non-crystalline Ga$_{2}$O$_{3}$, Ga atom (bonded to 5 O; 3.25 Å from the defect) at interstitial H (charge +1; as a hydroxyl; nearest metals Ga at 2.5 Å, Ga at 2.5 Å, Ga at 2.8 Å, Ga at 2.9 Å and Ga at 3.2 Å) by r²SCAN (remark: not checked against measurements; a learned potential made the glass; includes a lasting rearrangement of the glass; without the cell's charged background, about 0.2 eV higher per unit of positive charge; with the core hole its sign may differ) => initial-state Ga 1s binding-energy shift (relative to its element's mean in the defect-free film) 0.16 eV, initial-state Ga 1s binding-energy shift (relative to the same atom without the defect) 0.00 eV
substitutional Ge_(1−x)Mg_x (Fd-3m, x = 3.12%, [Mg] = 1.4×10²¹ cm⁻³), periodic array of neutral dopants, at the undoped r2SCAN lattice by r²SCAN (remark: not checked against measurements) => calculated change in the band gap from the dopants' lattice strain alone -0.044 eV
aqueous [Ca(C$_{2}$O$_{4}$)(OH)(H$_{2}$O)$_{6}$]⁻ ion, distorted dodecahedral, singlet, ligand bound by 1 carboxyl O; ligand, in any protonation state: oxalate by B3LYP-D4/C-PCM with no outer waters => O-H bond length of the most positive H 0.969 Å, zero-point energy 479.3 kJ/mol, coordination number of Ca 8
GaN capped with SiO$_{2}$ on its polar surfaces, O atom (bonded to 1 H at 0.97 Å, 1 Si at 1.70 Å and 1 Ga at 1.94 Å; bonded to the added H; 1.1 Å into the amorphous SiO2 from the interface at the Ga face (0001) of GaN) at an O vacancy with added H (charge +3; 1.6 Å into the amorphous SiO2 from the interface at the Ga face (0001) of GaN) in a stack by HSE06 ΔSCF (remark: atoms' shifts narrowly missed their lab check; one small model of the interface; atoms move off their sites; the passivant doesn't stay bonded at the defect) => core-level O 1s binding-energy shift (relative to the mean line inside the amorphous SiO2 without the defect) 3.17 eV
In2O3 (Ia-3) with Br on 4.17% of the O sites (1.9×10²¹ cm⁻³), periodic array of neutral dopants, at the undoped r2SCAN lattice, no spin-orbit coupling by r²SCAN (remark: not checked against measurements) => Fermi level above the conduction band edge 1.680 eV
Ta diffusion along the [1$\bar{1}$00] symmetric tilt boundary with a (11$\bar{2}$1) boundary plane in hcp Ru by r²SCAN (remark: this method missed its lab check) => migration barrier of the pair of substitutional Ta and a vacancy on Ru sites (along [1-100]) 1.61 eV, migration barrier of the pair of substitutional Ta and a vacancy on Ru sites (along [11-2-6]) 1.61 eV
Ta(CH$_{3}$)$_{3}$Cl$_{2}$ + HBr → Ta(CH$_{3}$)$_{2}$BrCl$_{2}$ + CH$_{4}$ (gas-phase protonolysis) by transition-state theory with Eckart tunneling on CCSD(T)//ωB97X-D3(BJ) (remark: the same calculation in ωB97M-V missed its lab check on rates; its basis overbinds saddles with such heavy atoms, so the barrier is probably too low) => log10 of the rate constant in cm³ molecule⁻¹ s⁻¹ (100 °C, high-pressure limit) -17.5, log10 of the rate constant in cm³ molecule⁻¹ s⁻¹ (200 °C, high-pressure limit) -16.6, log10 of the rate constant in cm³ molecule⁻¹ s⁻¹ (300 °C, high-pressure limit) -16.0, log10 of the rate constant in cm³ molecule⁻¹ s⁻¹ (400 °C, high-pressure limit) -15.6
amorphous indium gallium oxide with an atomic In:Ga ratio of 1:1, In atom (bonded to 5 O; 2.08 Å from the defect) at an O vacancy (charge +2; the missing O was bonded to 3 In and 1 Ga; nearest metals In at 2.1 Å, Ga at 2.2 Å, In at 2.3 Å, In at 2.6 Å and Ga at 3.4 Å) by HSE06 on r²SCAN geometries (remark: such values missed their lab check, which had only other elements; a learned potential made the glass) => quadrupole coupling C_Q of ¹¹⁵In 307 MHz